First-principles data

According to HSE06, Ag₂CdGeSe₄ (No. 7) has a calculated least direct gap of 1.27 eV. According to r2SCAN+rVV10, the (001) facet of In₂Zr₃Te₆ (No. 12) has a surface energy of 0.26 J/m2.